Formula	Symmetry	Case	Theory	N(E) within ~0.2 eV of E_F [states/eV per atom]
hexagonal ZrHfC2	P-6m2	-	DFT-LDA	0.139
monoclinic Pd2SiGe	P2_1	(0 0 1) slab, 21.4 Å film	DFT (PBE)	0.357